Computed values

Compound	Symmetry	Theory	Result
ZrNiCu4	F-43m	r2SCAN	partial DOS of Zr 4d states at EF per eV and Zr atom 0.37; partial DOS of Ni 3d states at EF per eV and Ni atom 0.26; partial DOS of Cu 3d states at EF per eV and Cu atom 0.10
CrNi₅As	P4/mmm	r2SCAN	net magnetization 0.4 μ_B/atom
Sr2LaAg2	P4/mbm	r2SCAN	EFG Vzz (Sr) -3.54 ×10²¹ V/m²; EFG asymmetry parameter η at the Sr site 0.81; Sr quadrupolar coupling constant CQ (absolute value) 26.1 MHz; highest ν_NQR(Sr) 4.11 MHz; EFG Vzz (La) 3.20 ×10²¹ V/m²; EFG asymmetry parameter η at the La site 0.00
WMo₂	I4/mmm	r2SCAN	average QTAIM charge of W -0.10 e; average QTAIM charge of Mo 0.05 e
CoZn₇	Fm3̄m	r2SCAN	net magnetization 0.1 μ_B/atom
GdReH₉	P6₃/mmc	r2SCAN	average QTAIM charge of Gd 1.90 e; average QTAIM charge of Re 1.12 e; average QTAIM charge of H -0.33 e
Mg₅PdIn₆	Immm	r2SCAN	unscreened Drude plasma energy 7.46 eV; lowest bare plasma energy over all polarisations 7.21 eV; lowest bulk plasmon energy 11.69 eV; plasmonic quality factor −ε1/ε2 at 633 nm 0.92; solar absorptance of an opaque sample 19 %; visible light transmittance of a 10 nm film 16 %
ordered Mg₀.₅Zn₂.₅Ti₂	P4/mmm	r2SCAN	V/N 16 Å³/atom